Simulation summary

When an O atom (in C2H4O; bonded to C, and to 2 Al of the surface) of reacted MeCHO (bonded to the surface, from which H2O came loose) on amorphous Al2O3 with 7.2 OH per nm² (coverage 0.90 per nm²) is calculated with r²SCAN+rVV10 (remark: one small patch, and a learned potential made the glass; the surface is metastable, as it has a lower form; other products may be lower), the O-C bond distance is 1.45 Å, the closest O–Al contact distance to the surface is 1.89 Å, the longest O–Al(surf) bond length is 2.01 Å and the height relative to the topmost heavy atom of the surface before adsorption is -2.4 Å.